Computed values

HSE06 on r2SCAN geometries run on low-density amorphous InGaZnO4 (4.75 g/cm³), O atom (neighbours Ga at 1.81 Å (which has 3 O), Ga at 1.91 Å (4 O), In at 2.22 Å (5 O); 3.14 Å from the defect) at an O vacancy (charge +2; the missing O was bonded to 1 In and 1 Ga; nearest metals In at 2.4 Å, Ga at 2.5 Å, In at 3.0 Å, Ga at 3.3 Å and Zn at 3.3 Å) (remark: such values missed their lab check; a learned potential made the glass; includes a lasting rearrangement of the glass) finished: C_Q (e²qQ/h) of ¹⁷O = 5.21 MHz, electric-field-gradient (EFG) asymmetry η = 0.52